Simulation summary

DFT-r2SCAN gives Mg₂ZrZn₄ (Immm, #71) a ρλ along the worst axis of 20.1 ×10⁻¹⁶ Ω m².